First-principles data

rev-vdW-DF2 run on CHCCCHO(ads) on Ir(100) finished: minimum adsorbate–surface C–Ir distance = 2.03 Å, minimum adsorbate–surface O–Ir distance = 2.16 Å, longest C–H bond in the adsorbed species = 1.10 Å, maximum C-C bond length within the adsorbate = 1.42 Å, d(C–O) in the adsorbate = 1.34 Å